Computed values

compound, system, theory, remark, result
Si(100)-(2×1) surface made up of H–Si–Si–NH2 dimers with all NH2 groups on one side of the row, "band of the Si-N stretch of NH bonded to Hf and Si (one mode per cell) at the reacting site after the step N-H* + HfCl4 → N-HfCl3* + HCl, 1.2 nm² surface cell", DFT (PBEsol), the product may have lower forms, wave number (harmonic) 816 1/cm
amorphous SiO2 with 4.1 OH per nm², "band of the twist of CH2 bonded to two C (one mode per cell) at the reacting site after the step O-H* + Si(nPr)Cl3 → O-Si(nPr)Cl2* + HCl, 1.5 nm² cell", rev-vdW-DF2, "such values missed their lab check in r2SCAN+rVV10; one small patch, and a learned potential made the glass; the product may have lower forms", wave number (harmonic) 1285 1/cm
ferroelectric orthorhombic HfO2, "substitutional Al impurity at the Hf site neighboring a substitutional Si impurity at the Hf site, charge -3, C1 symmetry, local vibrational mode: the highest of 2, mainly a stretch of O-Si", RPBE at r2SCAN's lattice, "its lab check passed, but had no case like this", wave number within the harmonic approximation 814 1/cm